Computed values

1. GaAs(110), with one OH on each top Ga and one H on each top As, band of the rock of CH3 bonded to Si (the 3rd highest in wavenumber of 3 such; one mode per cell) at the reacting site after the step O-H* + SiMe3(NMe2) → O-SiMe3* + HNMe2, 1.4 nm² cell: r2SCAN+rVV10 (remark: not checked against measurements; the product may have lower forms) IR intensity per cell with the field normal to the surface 0.1 km/mol
2. Si0.5Ge0.5(100)-p(2×2) buckled dimers + 4.9 Cl/nm² (adsorbed on the bare surface), reaction Cl(g) → Cl(surface), 1.23 nm² cell: rev-vdW-DF2//r2SCAN+rVV10 (remark: r2SCAN+rVV10 missed its lab check on metals; one random arrangement of the alloy) cumulative average reaction energy up to this coverage, starting from zero -3.70 eV
3. the reaction NiCl2* → NiCl* + Cl* on Al/Ni-terminated NiAl(110) precovered with 7.5 CH3 per nm², 0.94 nm² cell: RPBE//rev-vdW-DF2 (remark: the layer rearranges into a lower form than its reference; an adsorbed state may be short-lived; the layer has a lower arrangement that the search missed; the saddle has no imaginary mode on a rigid slab; the layer rearranges into a higher form than its reference, and a lower one may exist; the barrier may be too low, as DFT didn't follow the whole path) ETS − E(separately adsorbed products) 1.54 eV
4. Ru(CH3)Cp(CO)2 adsorbed on Ru(0001) precovered with 10.1 H per nm², 1.59 nm² cell: RPBE//rev-vdW-DF2 (remark: the same calculation in rev-vdW-DF2 missed its lab check on clean surfaces; the search may have missed a lower arrangement of the layer) adsorbate binding energy (negative = attractive) -0.05 eV
5. m-HfO2, Al–W complex (Al_Hf–W_Hf), charge 0, spin 1/2, about C1 symmetry, nucleus: Al with 6 O at 1.85 to 2.18 Å, part of the defect, 3.8 Å from the atom with the most spin: HSE06 hybrid DFT (remark: the isotropic part lacks core polarization) ²⁷Al isotropic hyperfine coupling constant 1.78 MHz, axial part b of the aluminum-27 hyperfine interaction (A∥ = A_iso + 2b) 0.47 MHz
6. a parallel bilayer of GaS in AbbA BccB stacking, under a vertical pressure of 1 GPa, sites lettered from the bottom, anions in capitals: HSE06 on r2SCAN+rVV10 geometries (remark: not checked against measurements) VBM relative to the vacuum level above (at 0.13 of the way from Γ to K) -6.424 eV, share of the VBM partial charge density in layer 1 from the bottom 50 %, share of the VBM partial charge density in layer 2 from the bottom 50 %, CB edge position (M point) vs. top vacuum level -3.660 eV, projected weight of the lowest-energy conduction band state on layer 1 from the bottom 48 %, projected weight of the lowest-energy conduction band state on layer 2 from the bottom 52 %
7. IrSi (space group Pnma), dissolved Rh, rich limits set by the pure elements or spontaneous vacancies, ignoring other compounds: optB86b-vdW on r2SCAN geometries (remark: not checked against measurements) equilibrium interstitial diffusion activation energy Q in the Ir-rich limit, measured from its lowest-energy site 3.61 eV, equilibrium interstitial diffusion activation energy Q in the Si-rich limit, measured from its lowest-energy site 4.90 eV
8. reaction Ni(dmap)2* + H* → Ni(dmap)* + Hdmap* on Ni/Si-terminated NiSi(111), Hdmap: 1-dimethylamino-2-propanol, dmap: 1-dimethylamino-2-propoxide: harmonic transition-state theory on r2SCAN+rVV10//rev-vdW-DF2 (remark: the same calculation in rev-vdW-DF2 missed its lab check on barriers; the saddle is only one stage's, and another may be higher; the barrier may be far too high, as the path may not begin at the reactant's lowest pose; DFT didn't follow the whole path) log10 of the forward rate constant in site⁻¹ s⁻¹ at 200 °C and unit coverages -24.5, log10 of the forward rate constant in site⁻¹ s⁻¹ at 300 °C and unit coverages -18.0, log10 of the forward rate constant in site⁻¹ s⁻¹ at 400 °C and unit coverages -13.5